manganese chromium selenide (MnCr2Se4) (Fd-3m) by r²SCAN -> bipolar splitting 0.00 eV
cesium manganese sulfide (Cs2Mn3S4) (C222) by r²SCAN -> bipolar splitting 0.19 eV
Na2CuCoF6 (P21/c) by r²SCAN -> bipolar splitting 0.00 eV